Crystal; Symmetry; Case; Method; Remark; E_vac − E_CBM [eV]
In2STe2; Imm2; (100) surface, 8.7 Å film; r2SCAN; -; 3.96
Hf2S3Se; -; sheet; r2SCAN; -; 5.00
Ba2CdB2O6; -; thin (100)-oriented layer, ~8 Å thick; HSE06; -; 1.03
(110)-oriented K2MnHgCl6 surface; No. 2; 14.4 Å slab; GAM; not the ground state; 4.10
(001)-oriented KTcO3 surface; No. 11; 13.0 Å slab; HISS; -; 2.00
(100)-oriented BeCdSe2 surface; No. 33; 16.8 Å slab; TASK; -; 2.82
(110)-oriented NaBH4 surface; No. 137; 9.0 Å slab; sX-LDA; -; 1.03
(10-10)-oriented Ba2Pd6SiAs surface; No. 166; 7.7 Å slab; LDA; -; 3.43
(010)-oriented Mg2SiO4 surface; No. 70; 9.3 Å slab; HSE06; -; 3.07
(110)-oriented B2NP surface; No. 26; 5.0 Å slab; HSE12; -; 2.58
α-cristobalite BeF2; P41212; (001) surface, 9.9 Å film; PBEsol; -; 2.49
(100)-oriented NaAgF2 surface; No. 12; 13.6 Å slab; HSE06; -; 3.23
(001)-oriented SnGe2 surface; No. 74; H-capped slab of thickness 6.0 Å; r2SCAN+rVV10; -; 3.61
(100)-oriented CsBeF3 surface; No. 19; 4.8 Å slab; HSE06; -; 0.59
SbBO3; -; Ti dopant on a Sb site (Ti_Sb) in a sheet, sublattice concentration 1/6; HSE06; doubtful; 1.85
(10-10)-oriented ordered Sn0.25Si0.25Ge0.5 surface; No. 164; H-capped slab of thickness 14.3 Å; PBEsol; -; 4.13